Computed values

We ran GGA-PBEsol on Li₂BeSnS₄ [#82] (at the lattice parameters of Li₂BeSnSe₄) and found that its lowest zone-center optical phonon frequency (negative if imaginary) is 123.3 cm-1, its average ε∞ is 5.036, its n∞ (orientational average) is 2.244 and its birefringence Δn (ne − no) is 0.134. We ran r²SCAN on IrPdCuGa [F-43m] (at 2.5 GPa) and found that its lowest zone-center optical phonon frequency (negative if imaginary) is 152.3 cm-1. We ran r²SCAN on MgMnNi2C [P4/mmm] (remark: not the ground state; doubtful) and found that its lowest zone-center optical phonon frequency (negative if imaginary) is 132.3 cm-1. When TiPt₄Al₃ [#139] (at the lattice parameters of TiRu₄Al₃) is calculated with GGA-PBEsol, the lowest zone-center optical phonon frequency (negative if imaginary) is 49.01 cm-1. We ran GGA-PBEsol on CaMgPt₂Al [#119] and found that its lowest zone-center optical phonon frequency (negative if imaginary) is 94.29 cm-1. When Cd₂MnTe₃ [#186] is calculated with GGA-PBEsol (remark: not the ground state), the lowest zone-center optical phonon frequency (negative if imaginary) is 17.59 cm-1. We ran HSE on ordered Mg₀.₂₅Hg₀.₂₅Zn₀.₂₅Cd₀.₂₅Te [#8] and found that its lowest zone-center optical phonon frequency (negative if imaginary) is 27.65 cm-1. When ordered Ba₀.₂₅Sr₀.₇₅Te [#65] is calculated with PET-MAD-S 1.6 (machine-learned potential), the lowest zone-center optical phonon frequency (negative if imaginary) is 44.75 cm-1. We ran HSE on W₃B₂ [#127] and found that its lowest zone-center optical phonon frequency (negative if imaginary) is 100.1 cm-1. We ran DFT-LDA on GaAlO₃ [#11] and found that its lowest zone-center optical phonon frequency (negative if imaginary) is 113.7 cm-1. We ran rVV10 on ordered Zr₀.₅Ti₀.₅Te₂Br₂ [#5] and found that its lowest zone-center optical phonon frequency (negative if imaginary) is 47.32 cm-1. We ran GGA-PBEsol on MgSO₄ [#82] (under uniaxial strain of +1% in the [001] direction) and found that its lowest zone-center optical phonon frequency (negative if imaginary) is 81.09 cm-1. We ran r²SCAN on YNi₄Sn [#65] (at the lattice parameters of YNi₄Ge) and found that its lowest zone-center optical phonon frequency (negative if imaginary) is 86.78 cm-1. When Hf₅Ru₃ [#123] is calculated with GGA-PBEsol, the lowest zone-center optical phonon frequency (negative if imaginary) is 52.09 cm-1. When Ti2TaAl3 [P2/m] is calculated with GGA-PBEsol, the lowest zone-center optical phonon frequency (negative if imaginary) is 109.3 cm-1, the electron-phonon coupling strength λ is 0.398 and the 300 K electron mean free path is 5.918 nm. We ran r²SCAN+D3(BJ) on MgTaVO₂F₈ [#8] and found that its lowest zone-center optical phonon frequency (negative if imaginary) is 43.44 cm-1.